DFT results

MnTlAsI6 (space group No. 149), (11-20) slab, 14.6 Å film
functional: HSE06
theoretical electronic band gap: 2.47 eV

Zr5NbCN5 (space group P4/mmm), neutral Nb-on-Zr antisite (next to 1 C and 5 N), 48-atom cell, from the pure elements
functional: PBEsol
formation energy E_f: 1.41 eV

ordered InP0.5As0.5 (space group No. 26), (010) slab, 14.6 Å film
functional: HSE06
ionization energy: 5.28 eV

Co8Hf (space group No. 139), Ir-for-Co substitution (next to 10 Co and 2 Hf), 1 in 24
functional: PET-OMat-S (machine-learned potential)
substitution energy: -0.24 eV

MoW3V3 (space group No. 2), Ti-for-Mo substitution, 1 in 4
functional: MACE-MPA-0 (machine-learned potential)
substitution energy: 0.27 eV

GaZn2Hf2 (space group No. 65), (100) slab, 10.5 Å film
functional: HSE06
theoretical electronic band gap: 0.00 eV

Zn2Sr (space group No. 194), (10-10) slab, 5.0 Å film
functional: PBEsol
remark: doubtful
DOS near E_F (about ±0.2 eV): 0.523 states/eV per atom

GaRuV (space group No. 107)
functional: r²SCAN
a-axis length: 3.014 Å
unit-cell edge length c: 8.917 Å